With SevenNet-l3i5 (machine-learned potential), we obtain for ordered VMo0.5W0.5Pd4 in I4/mmm a volume of 15.0 Å³/atom.

With r2SCAN+SOC, we obtain for the (101) surface of LaRhAsF in P4/nmm (7.3 Å film) an electron affinity of 2.80 eV.